First-principles data

formula & system & method & remark & shortest distance from the molecule's N to the surface's Ta [Å] & shortest distance from the molecule's H to the surface's O [Å] & elongation of the molecule's most stretched N-C bond on adsorption [%] & net Bader charge of the adsorbed molecule [e] \\
\hline
amorphous Ta2O5 with 4.7 OH per nm² & aniline adsorbed, 1.27 nm² cell & r2SCAN+rVV10 & one patch of a glass that a learned potential made; the slab has a lower form & 2.40 & 2.25 & 3 & 0.12 \\